DFT results

ZrGeO4 (space group I41/a) by GGA-PBEsol → calculated band gap 3.83 eV
cadmoselite (CdSe), (11-20) facet, slab thickness = 8.6 Å by revTPSS → electron affinity 4.14 eV [experimental value: CdSe (wurtzite, P63mc): electron affinity 4.95 eV (300 K)]
SnGeSi6 (space group R3m), neutral Ge vacancy, 32-atom cell, from the pure elements by AM05 (remark: doubtful: it includes the strain energy of another functional's geometry) → formation energy 2.44 eV
Cu2IBr (space group P-4m2) by DFT-LDA (remark: doubtful: it includes the strain energy of another functional's geometry) → energy of mixing from CuI and CuBr in the F-43m structure 9.552 meV/atom
Co2HfSi2 (space group I4/mmm) by GGA-PBE → formation energy -0.76 eV/atom
K2CdZnBi2 (space group P-6m2), (11-20) facet, slab thickness = 9.6 Å by PBE+D4 → ionization potential 3.81 eV
CoAl (space group R-3m), (11-20) surface, 4.1 Å film by CHGNet 0.3.0 (machine-learned potential) → surface energy 1.75 J/m2
Sc2In2AlGaN6 (space group Pm) by MACE-MPA-0+D3(BJ) (machine-learned potential) → transverse speed of sound in a polycrystal 4.243 km/s, elastic Debye temperature 634.4 K
In2GaAlP4 (space group Cm), (010) facet, slab thickness = 8.0 Å by GGA-PBE → electron affinity 3.66 eV
HfGeO4 (space group C2/m) by r²SCAN (remark: doubtful: it includes the strain energy of another functional's geometry) → formation energy -2.70 eV/atom
Sn2GeSeTe2 (space group P3m1), (11-20) facet, slab thickness = 6.5 Å by GGA-PBE → mean distance to the nearest neighbour 2.736 Å, distance between the film's outermost nuclei 4.390 Å, shortest distance between two atoms 2.565 Å
MgZnSn2O6 (space group R3) by GGA-PBEsol → formation energy -1.97 eV/atom